Computed values

Q: What does r2SCAN give for an In atom (with a share of the trapped electrons; neighbours O at 2.03, 2.14, 2.29 and 2.37 Å; nearest metal In at 2.76 Å; 2.09 Å from the defect) at an O vacancy (charge 0; the missing O was bonded to 2 In and 2 Zn; nearest metals In at 2.1 Å, In at 2.1 Å, Zn at 2.5 Å, Zn at 2.6 Å and Ga at 3.7 Å) in amorphous InGaZnO4 of low density (5.24 g/cm³) (remark: not checked against measurements; a learned potential made the glass; includes a lasting rearrangement of the glass; with the core hole its sign may differ)?
A: The In 1s binding energy shift in the initial-state approximation, relative to the In mean in the pristine film is 0.70 eV and the change in the atom's initial-state In 1s binding energy on introducing the defect is -0.41 eV.